LDA (VWN) gives simple cubic tin a density of states within about 0.2 eV of the Fermi level of 0.589 states/eV per atom.

GFN1-xTB (tight binding) gives Pb3GeSe4 (R-3m) a bulk modulus of 97 GPa.